RbGaHf2O6 (space group P4/mmm), neutral O vacancy (4-fold site), 30-atom cell
functional: DFT (r2SCAN)
average outward breathing displacement of the defect's nearest neighbours: 0.200 Å
maximum host-atom displacement: 0.880 Å

Cd$_5$S$_2$Se$_3$ (space group C2, #5)
functional: hybrid DFT (HSE06)
separation of the closest pair of atoms: 2.553 Å

Ta$_2$Rh$_3$(010) surface (space group Fdd2, #43), thickness t = 13.1 Å
functional: r2SCAN+SOC
γ$_{surf}$: 2.9 J m-2

TbAl2 (space group Fd-3m), Y substituting for Tb, 1 in 8
functional: hybrid DFT (HSE06)
DOS within ~0.4 eV of E$_F$: 0.723 states/eV per atom
spin polarisation near the Fermi level: -53.12 %
net magnetic moment of the simulation cell (spin only): 44.9 μB
max. atomic spin moment m$_s$: 6.256 μB